Calculated properties

formula, symmetry, functional, result
tetragonal CuGeZr₄, I422, isotropic Eliashberg theory in r2SCAN, superconducting temperature by isotropic Eliashberg theory 6.8 K
rhombohedral O₁₃Ti₈, R-3, r2SCAN meta-GGA, shear modulus 83 GPa; Young's modulus 215 GPa